1. As$_{3}$Ti$_{4}$ (I-43d): r2SCAN+rVV10 bulk modulus K 145 GPa
2. Pt4SeS3 (P-4m2): DFT-r2SCAN bulk modulus K 137 GPa
3. GdIr (Cmcm): DFT-r2SCAN bulk modulus K 107 GPa
4. CaO$_{4}$Y$_{2}$ (Fd-3m): DFT-r2SCAN bulk modulus K 120 GPa
5. Ni$_{3}$(AsO$_{4}$)$_{2}$ (nickel arsenate) (Cmce): r2SCAN+U+rVV10 bulk modulus K 156 GPa
6. RbS$_{4}$Y$_{3}$ (R-3m): DFT-r2SCAN bulk modulus K 65 GPa
7. CaHgP$_{4}$Sn$_{2}$ (I-4): r2SCAN+rVV10 bulk modulus K 59 GPa
8. stannite Cu2CdGeSe4 (I-42m): r2SCAN+rVV10 bulk modulus K 67 GPa
9. AcGaN (R-3m): r2SCAN+rVV10 bulk modulus K 90 GPa
10. MgAg6Sn (P4/mmm): DFT-r2SCAN bulk modulus K 89 GPa
11. SnTe$_{4}$Y$_{5}$ (I4/m): r2SCAN+rVV10 bulk modulus K 65 GPa
12. FeB-type PtY (Pnma): DFT-r2SCAN bulk modulus K 111 GPa
13. Sn2MoO5 (P21/c): r2SCAN+rVV10 bulk modulus K 30 GPa
14. Nd$_{2}$Hf$_{2}$O$_{7}$ (neodymium hafnate) (Fd-3m): DFT-r2SCAN bulk modulus K 181 GPa
15. BCa$_{2}$Ir$_{2}$Si$_{2}$ (C2/m): DFT-r2SCAN bulk modulus K 103 GPa
16. Cs$_{2}$Hg$_{3}$I$_{8}$ (Cm): r2SCAN+rVV10 bulk modulus K 10 GPa
17. FeGd$_{3}$O$_{6}$ (Cmc2$_{1}$): r2SCAN+U bulk modulus K 143 GPa
18. CrO$_{6}$ScSr$_{3}$ (R-3c): r2SCAN+U bulk modulus K 122 GPa
19. BaMn$_{2}$O$_{14}$Si$_{4}$Sr$_{2}$ (C2): DFT-r2SCAN bulk modulus K 107 GPa
20. Ba$_{2}$Na$_{3}$Si$_{2}$ (Cmmm): DFT-r2SCAN bulk modulus K 14 GPa
21. CdO$_{2}$Rb$_{2}$ (Pbcn): r2SCAN+rVV10 bulk modulus K 46 GPa
22. Mo3N2 (R-3m): DFT-r2SCAN bulk modulus K 340 GPa
23. gudmundite (FeSSb): r2SCAN+rVV10 bulk modulus K 134 GPa
24. BiLaSn (Cmcm): r2SCAN+rVV10 bulk modulus K 57 GPa
25. Au$_{3}$Pd$_{4}$ (Immm): DFT-r2SCAN bulk modulus K 172 GPa
26. Cu4CdZnSn2S8 (P-42m): r2SCAN+rVV10 bulk modulus K 78 GPa
27. Ag$_{2}$Na$_{5}$Tl$_{5}$ (R-3m): DFT-r2SCAN bulk modulus K 27 GPa
28. DyMn$_{2}$Si$_{2}$ (I4/mmm): DFT-r2SCAN bulk modulus K 131 GPa
29. Sc3Ir4Al (Pmmm): DFT-r2SCAN bulk modulus K 194 GPa
30. Br$_{6}$Cs$_{2}$MoNa (Fm-3m): r2SCAN+U+rVV10 bulk modulus K 23 GPa
31. L12 Rh$_{3}$V: DFT-r2SCAN bulk modulus K 280 GPa
32. B$_{2}$FeMn$_{2}$ (P4/mbm): DFT-r2SCAN bulk modulus K 222 GPa